Task: estimate the BEEF-vdW result for SrMgZrPt2 (space group I-4m2).
Answer: formation enthalpy -0.79 eV atom⁻¹

Task: estimate the r2SCAN result for Al<sub>7</sub>P<sub>5</sub>As<sub>2</sub> (space group No. 160).
Answer: static dielectric constant κ 9.7

Task: estimate the r2SCAN result for TiFe<sub>4</sub>Au (space group No. 216) (remark: doubtful).
Answer: lowest optical phonon frequency at Γ (imaginary shown as negative) 122.6 1/cm

Q: What does PBEsol give for InGaAlP<sub>3</sub> (space group No. 156)?
A: The speed of sound (shear waves, polycrystal) is 3.303 km/s and the Θ<sub>D</sub> (elastic) is 391.1 K.

Task: estimate the rSCAN result for TaFe<sub>2</sub>Al (space group No. 225) (on the lattice of VFe2Al).
Answer: magnetic moment per atom 0.00 μB per atom

Task: estimate the LDA result for Ba2Al2Se5 (space group P-3m1).
Answer: lowest optical phonon frequency at Γ (imaginary shown as negative) 44.37 1/cm

Task: estimate the r2SCAN result for BaYPt<sub>2</sub> (space group No. 123).
Answer: basal-plane resistivity scaling figure of merit (ρ<sub>0λ</sub>) 13.50 10⁻¹⁶ Ω m² and ρ<sub>0</sub> × λ (∥ c) 24.01 10⁻¹⁶ Ω m²

Task: estimate the PBEsol+D3(BJ) result for ordered Rb<sub>0.5</sub>Li<sub>2.5</sub>Bi (space group No. 156) (remark: without LO-TO splitting).
Answer: highest-frequency Γ mode without LO–TO splitting 454 1/cm

Q: What does r2SCAN+rVV10 give for ZnO2 (space group Pa-3)?
A: The cell volume per atom is 9.5 Å³ per atom.

Task: estimate the CHGNet 0.3.0 (machine-learned potential) result for Co3Al2Ge2 (space group Immm) (+1% biaxial strain in the (100) plane) (remark: without LO-TO splitting).
Answer: highest-frequency Γ mode without LO–TO splitting 263 1/cm

Task: estimate the PBEsol result for Sc<sub>2</sub>MoB<sub>6</sub> (space group No. 191).
Answer: mean density of states in a window of roughly ±0.2 eV centred on E<sub>F</sub> 0.140 states/eV per atom, G<sub>H</sub> 234.9 GPa, polycrystalline Young's modulus (Hill) 532.6 GPa, elastic constant C<sub>11</sub> 599.8 GPa, elastic constant C<sub>12</sub> 48.89 GPa and elastic constant C<sub>13</sub> 124.3 GPa

Task: estimate the r2SCAN result for YScSe<sub>2</sub> (space group No. 160).
Answer: mean density of states in a window of roughly ±0.2 eV centred on E<sub>F</sub> 0.297 states/eV per atom, mean Fermi speed 2.871 10⁵ m/s, direction-averaged ω<sub>p</sub> 1.740 eV, intraband plasma frequency ω<sub>p</sub> (E ∥ ab) 1.852 eV, orientationally averaged ρλ figure of merit 51.91 10⁻¹⁶ Ω m² and basal-plane resistivity scaling figure of merit (ρ<sub>0λ</sub>) 46.72 10⁻¹⁶ Ω m²

Q: What does HSE06 give for CdGaAsS (space group No. 160) (-2% biaxial strain in the (0001) plane)?
A: The computed band gap is 1.47 eV.

Task: estimate the PBEsol result for TiMo<sub>3</sub>B<sub>4</sub> (space group No. 25).
Answer: room-temperature resistivity 17.0 μΩ-cm

Task: estimate the r2SCAN result for Fe<sub>2</sub>AlSi (space group No. 123) (-1.2% biaxial strain in the (100) plane).
Answer: mean density of states in a window of roughly ±0.2 eV centred on E<sub>F</sub> 0.812 states/eV per atom, mean Fermi speed 2.888 10⁵ m/s, strain energy 4.121 meV/atom and avg. in-plane stress (+ = tension) -5.247 GPa

Task: estimate the r2SCAN result for SrCaO4 (space group C2) (-1.5% biaxial strain in the (001) plane).
Answer: computed band gap 3.43 eV